At the harmonic transition-state theory on rev-vdW-DF2 level, the reaction MoH2(EtCp)* → MoH(EtCp)* + H* on Mo(110) (remark: this method missed its lab check on barriers; an adsorbate's ring lies on the surface, and has nearly left its metal) shows a log10 of the backward rate constant in site⁻¹ s⁻¹ at 300 °C and unit coverages of 9.5.